First-principles data

bare Pt(111) slab, reaction Ru(tmm)(CO)3 → C7H5O3Ru* + H* (by C-H scission; Ru(tmm)(CO)3 = tricarbonyl(trimethylenemethane)ruthenium) at a full inhibitor layer of butanethiol (bound by BuSH → C4H9S* + ½ H2; 5.4 per nm²), less one molecule per cell,, 1.67 nm² cell / r2SCAN+rVV10 (remark: an unconfirmed saddle) / Bader charge of the reacting Pt atom at the transition state 0.11 e / Bader charge of the reacting C atom at the transition state -0.21 e / Bader charge of the reacting H atom at the transition state 0.12 e